Calculated properties

* V_O near the Al2O3/GaN(0001) interface, 3.1 Å into amorphous Al2O3 from interface 1 (Ga face, (0001), of GaN), site bonded to 3 Al: TASK (remark: one site in one model; a metastable level in HSE06; the same calculation in HSE06 missed its lab check) Et − Ev (+1/0), GaN 2.20 eV
* N vacancy near the interface of SiO2 on polar GaN surfaces, Ga-face GaN(0001)/SiO2, interface no. 1, 1.3 Å on the GaN side: r2SCAN (remark: one site in one model; the defect moves or rebonds away from this site; includes a wider rearrangement of the stack; its rebonding leaves an atom further out short of a bond; the same calculation in HSE06 missed its lab check) Et − Ev (+3/+1), GaN 1.22 eV
* N vacancy near the interface of Si3N4 on polar GaN surfaces, 5.3 Å into amorphous Si3N4 from interface 2 (N face, (000-1), of GaN), site bonded to 3 Si: r2SCAN (remark: one site in one model; the glass itself may hold the carrier; the same calculation in HSE06 missed its lab check) Et − Ev (0/-1), GaN 2.10 eV
* N-vacancy defect near the interface of pseudomorphically strained Al0.25Ga0.75N on GaN(0001), 1.0 Å into Al0.25Ga0.75N from interface 1, the Ga-polarity (0001) surface of GaN adjoining Al0.25Ga0.75N, 4 Ga first neighbours: HSE06 (remark: one site in one model; this method missed its lab check) Et − Ev (+3/+1), GaN 0.47 eV, Ec − E(+3/+1), GaN 2.74 eV, Et − Ev (+3/+1), Al0.25Ga0.75N 0.68 eV, Ec − E(+3/+1), Al0.25Ga0.75N 3.04 eV, Et − Ev (+1/0), GaN 3.14 eV, Ec − E(+1/0), GaN 0.07 eV